fluorine interstitial (F_i) in amorphous Ga-Zn oxide with Ga:Zn = 1:5, at a site where it rests at charge -1 as a fluoride ion, with F bonded to Ga at 2.00 Å, Zn at 2.04 Å, Zn at 2.30 Å, Fermi level at the conduction band minimum, against ½F2 | HSE06 (relaxed in HSE06) (remark: a learned potential made the glass; not checked against measurements; one site in one model) | E_f (q = -1): -3.67 eV
atomic H adsorbed on Al/Ni-terminated NiAl(110) precovered with 4.3 N(CH3)2 per nm², 0.94 nm² cell | r2SCAN+rVV10//rev-vdW-DF2 (remark: the same calculation in rev-vdW-DF2 missed its lab check on clean surfaces) | formation energy referenced to gas-phase H2: -0.56 eV | E_ads − E_ads(clean surface), positive if weaker: -0.11 eV
an As vacancy near the interface of Al2O3 on As-terminated GaAs(001), 0.7 Å into the GaAs from interface 1, the upper As-terminated (001) face of GaAs against Al2O3, at a site bonded to 2 Al + 2 Ga, Fermi level at the VBM of GaAs, against grey As | hybrid DFT (HSE06) (remark: one site in one model; includes a wider rearrangement of the stack; the defect moves or rebonds away from this site; not checked against measurements) | E_f (q = -1): 3.33 eV
TaCp(CO)3 adsorbed on N-terminated ε-TaN(10-11) | RPBE//rev-vdW-DF2 (remark: the same calculation in rev-vdW-DF2 missed its lab check; some starts fell apart, so it may be short-lived) | formation energy relative to Ta(s), CH4(g), H2O(g) and H2(g): 9.63 eV